{"compound": "Zr4Si2CN", "space_group": "P-3m1", "method": "MACE-MPA-0 (machine-learned potential)", "G_VRH [GPa]": 87.21, "Young's modulus (Voigt–Reuss–Hill average) [GPa]": 218.8, "c11 [GPa]": 252.7, "c12 [GPa]": 100.0, "c13 [GPa]": 102.2, "c33 [GPa]": 224.9}
{"compound": "Sn2Ge2Pb3", "space_group": "R3m", "method": "PET-OMAD-S (machine-learned potential)", "G_VRH [GPa]": 13.41, "Young's modulus (Voigt–Reuss–Hill average) [GPa]": 35.95, "c11 [GPa]": 56.65, "c12 [GPa]": 28.33, "c13 [GPa]": 26.09, "c33 [GPa]": 65.19}
{"compound": "PdFe4", "space_group": "C2/m", "method": "SevenNet-l3i5 (machine-learned potential)", "G_VRH [GPa]": 36.96, "Young's modulus (Voigt–Reuss–Hill average) [GPa]": 103.9, "VRH Poisson's ratio": 0.406, "aggregate compressional wave velocity V_P [km/s]": 5.187, "isotropic aggregate V_S [km/s]": 2.065, "Debye temperature Θ_D from the average sound velocity [K]": 299.1}
{"compound": "TaFePd4", "space_group": "Cmmm", "method": "MACE-MPA-0 (machine-learned potential)", "G_VRH [GPa]": 70.16, "Young's modulus (Voigt–Reuss–Hill average) [GPa]": 184.6, "Γ-point frequency of the computational cell's topmost phonon branch [cm⁻¹]": 205.4, "VRH Poisson's ratio": 0.315, "aggregate compressional wave velocity V_P [km/s]": 4.627, "isotropic aggregate V_S [km/s]": 2.403}
{"compound": "SnPtS4", "space_group": "Imma", "method": "PET-OMat-S (machine-learned potential)", "G_VRH [GPa]": 28.77, "Young's modulus (Voigt–Reuss–Hill average) [GPa]": 70.84, "VRH Poisson's ratio": 0.231, "aggregate compressional wave velocity V_P [km/s]": 3.929, "isotropic aggregate V_S [km/s]": 2.324, "Debye temperature Θ_D from the average sound velocity [K]": 269.7}
{"compound": "Zr3N", "space_group": "P6_322", "system": "in the Zr3O lattice", "method": "SevenNet-0 (machine-learned potential)", "G_VRH [GPa]": 41.43, "Young's modulus (Voigt–Reuss–Hill average) [GPa]": 113.2, "c11 [GPa]": 194.4, "c12 [GPa]": 110.0, "c13 [GPa]": 117.5, "c33 [GPa]": 189.8}
{"compound": "MnPt7", "space_group": "I4/mmm", "method": "MACE-MPA-0 (machine-learned potential)", "G_VRH [GPa]": 73.93, "Young's modulus (Voigt–Reuss–Hill average) [GPa]": 201.5, "c11 [GPa]": 313.8, "c12 [GPa]": 217.3, "c13 [GPa]": 206.6, "c33 [GPa]": 312.1}
{"compound": "CsPbI3", "space_group": "Cmcm", "method": "PET-MAD-S 1.6 (machine-learned potential)", "G_VRH [GPa]": 7.04, "Young's modulus (Voigt–Reuss–Hill average) [GPa]": 18.27, "E − E(Pnma) [meV per atom]": 9.13, "VRH Poisson's ratio": 0.298, "aggregate compressional wave velocity V_P [km/s]": 2.181, "isotropic aggregate V_S [km/s]": 1.170}